First-principles data

| Formula | Symmetry | Method | Enthalpy of formation [eV atom⁻¹] |
|---|---|---|---|
| C20H8N2S4 | P21/c | r2SCAN+rVV10 | 0.10 |
| Ga11CuCo4 | P2/m, monoclinic | DFT (r2SCAN) | -0.18 |
| Pd2ScYSb2 | Pm, monoclinic | DFT (r2SCAN) | -1.18 |
| Cu4Sc2YGe4 | Immm, orthorhombic | DFT (r2SCAN) | -0.65 |
| ThB12H12 | Cc, monoclinic | DFT (r2SCAN) | -0.21 |
| CaAl2N8H16 | Pc, monoclinic | r2SCAN+rVV10 | -0.64 |
| Ga4Zn3NiLa2 | P-4m2, tetragonal | DFT (r2SCAN) | -0.55 |
| C9H10ClF2NPd | P-1, triclinic | r2SCAN+rVV10 | -0.26 |
| Zr4Ag5 | I4/mmm | DFT (r2SCAN) | 0.01 |
| Pt9Mg2Sb | P4/mmm, tetragonal | DFT (r2SCAN) | -0.50 |
| SnZnKCs | P21/m, monoclinic | DFT (r2SCAN) | -0.26 |
| C20H14N2 | P21, monoclinic | r2SCAN+rVV10 | 0.04 |
| RhLiCl4 | P2/m, monoclinic | r2SCAN+rVV10 | -1.31 |
| Cu2CeKCl8 | P-1, triclinic | r2SCAN+U | -1.57 |
| AuPtNi2 | Pmmm, orthorhombic | DFT (r2SCAN) | 0.00 |
| Au2ScCa2 | P4/mbm, tetragonal | DFT (r2SCAN) | -0.67 |
| MgSbH | P2/m, monoclinic | DFT (r2SCAN) | -0.21 |
| Fr3IO5 | Cmcm, orthorhombic | DFT (r2SCAN) | -1.18 |
| Au11BaGe | C2/m, monoclinic | DFT (r2SCAN) | -0.19 |
| RhRuLa3 | P21/c, monoclinic | DFT (r2SCAN) | -0.46 |
| BiSc2OsO8 | Cmmm | DFT (r2SCAN) | -2.23 |
| Pb2MgCl6 | P42/mnm | r2SCAN+rVV10 | -1.64 |
| Sc8CuTe3 | Pm | DFT (r2SCAN) | -0.74 |
| CrTi2S4 | C2/m | DFT (r2SCAN) | -1.45 |